Task: estimate the GW (G0W0 from PBE) result for ordered In0.5Ga0.5CuO2 [No. 164].
Answer: calculated band-gap energy 1.63 eV

Q: What does PW91 give for HfZrSe4 [P4/nbm]?
A: The calculated band-gap energy is 0.36 eV.

Q: What does DFT-PBE give for AlSb [No. 216] (under biaxial strain of +3% in the (110) plane, other dimensions fixed)?
A: The calculated band-gap energy is 0.68 eV.
When unstrained AlSb (sphalerite, F-43m) is measured, the band gap is 1.6 eV (298 K).

Task: estimate the HSE06@PBE result for a 2D slab of BN (ε_biax = +0.75% in plane).
Answer: calculated band-gap energy 5.66 eV